* tellurium–mercury neutral-atom pair in isolation, lowest electronic state found, head-on collision, vs. center-of-mass energy: scalar-relativistic MP2 (remark: not checked against measurements) r_min(E = 1 eV) 2.161 angstrom, r_min(E = 3 eV) 2.012 angstrom, r_min(E = 10 eV) 1.792 angstrom, r_min(E = 30 eV) 1.556 angstrom, r_min(E = 100 eV) 1.283 angstrom, r_min(E = 300 eV) 1.038 angstrom
* β-Si3N4(0001) with a mixed termination of Si-H at 6.0 nm⁻² and NH at 6.0 nm⁻², reaction Si-H* + HfCl4 → Si-HfCl3* + HCl, surface cell area 1.50 nm², p = 10 Pa: transition-state theory on r2SCAN+rVV10 (remark: this method missed its lab check on sticking probabilities; with estimated vibrations) log10 of the forward prefactor in s⁻¹ at 250 °C, with the adsorbed state as the initial state 11.4, log10(k/s⁻¹) from the adsorbed state at 250 °C -11.1
* the reaction Al(CH3O)I2* → Al(CH3O)I* + I* on Al-terminated Al3Ta(110): harmonic transition-state theory on rev-vdW-DF2 (remark: this method missed its lab check on barriers) lg(k_fwd/s⁻¹) at 200 °C 7.4, lg(k_fwd/s⁻¹) at 300 °C 8.3, lg(k_fwd/s⁻¹) at 400 °C 8.9, log10(k_rev/s⁻¹) at 300 °C, per site at unit coverages 12.0, log10 of the reaction probability per incident gas molecule at 300 °C 0.0
* Cu/Cu via interface, fcc (001) on both sides, with 7 O atoms/nm² at the interface, stack given from the bottom upwards, close-packed rows aligned: r2SCAN + Landauer transport (remark: this method missed its lab check on sharp joins of pure metals; an idealized interface) RA 0.881 fΩ m², mean electron reflection probability 49.5 %, ballistic Landauer conductance per unit area 0.5616 ×10¹⁵ S/m²